(110) Mo5Ag surface (C2/m), film thickness 7.7 Å
functional: GGA-PBEsol
average DOS within approximately ±0.2 eV of the Fermi level: 0.864 states/eV per atom

TaW2Mo (Fm-3m), (110) surface, 6.7 Å film
functional: r²SCAN+SOC
average DOS within approximately ±0.2 eV of the Fermi level: 0.944 states/eV per atom

(001) MnPt6Ni5 surface (P2/m), film thickness 19.4 Å
functional: GGA-PBEsol
average DOS within approximately ±0.2 eV of the Fermi level: 1.553 states/eV per atom
spin polarization near E_F: -17.97 %
maximum spin magnetic moment on a single atom: 3.333 Bohr magnetons

(100) ScAgGa surface (Immm), film thickness 8.9 Å
functional: BEEF-vdW
average DOS within approximately ±0.2 eV of the Fermi level: 0.834 states/eV per atom

W2MoGe3Si3 (I4mm), (110) surface, 9.2 Å film
functional: HSE
average DOS within approximately ±0.2 eV of the Fermi level: 0.360 states/eV per atom

(101) Nb4MoGe3 surface (I4/mcm), film thickness 9.0 Å
functional: r²SCAN
average DOS within approximately ±0.2 eV of the Fermi level: 0.482 states/eV per atom

HfTaS3Se (Pm)
functional: HSE06+D3(BJ)
average DOS within approximately ±0.2 eV of the Fermi level: 0.287 states/eV per atom

HfCoAl (P-62m), (10-10) surface, 11.8 Å film
functional: r²SCAN+rVV10
average DOS within approximately ±0.2 eV of the Fermi level: 0.793 states/eV per atom

TiCu2Ga (Fm-3m), (110) surface, 8.4 Å film
functional: LDA
average DOS within approximately ±0.2 eV of the Fermi level: 0.607 states/eV per atom

(001) Sr2O5I surface (C2), film thickness 11.3 Å
functional: vdW-DF2
average DOS within approximately ±0.2 eV of the Fermi level: 0.474 states/eV per atom

(100) NiAg2Cu4 surface (I4mm), film thickness 5.5 Å
functional: r²SCAN+rVV10
average DOS within approximately ±0.2 eV of the Fermi level: 0.497 states/eV per atom

(111) ytterbium trialuminide surface (Pm-3m), film thickness 9.7 Å
functional: r²SCAN
remark: doubtful
average DOS within approximately ±0.2 eV of the Fermi level: 0.922 states/eV per atom

(010) Ti2TaAl3 surface (Cmmm), film thickness 17.8 Å
functional: LDA
average DOS within approximately ±0.2 eV of the Fermi level: 0.758 states/eV per atom

LaY3Ag2 (P4/mmm), (110) surface, 10.1 Å film
functional: vdW-DF3-opt1
average DOS within approximately ±0.2 eV of the Fermi level: 1.171 states/eV per atom

(110) Hf2AgCu surface (P4mm), film thickness 14.1 Å
functional: BLYP
average DOS within approximately ±0.2 eV of the Fermi level: 0.653 states/eV per atom

cobalt metal (P6/mmm)
functional: r²SCAN
average DOS within approximately ±0.2 eV of the Fermi level: 0.710 states/eV per atom
average v_F: 3.767 10⁵ m/s
spin polarization near E_F: -64.28 %
maximum spin magnetic moment on a single atom: 1.912 Bohr magnetons
measured: Co (P63/mmc): ordered moment 1.72 μB (for Co, 0 K, neutron diffraction)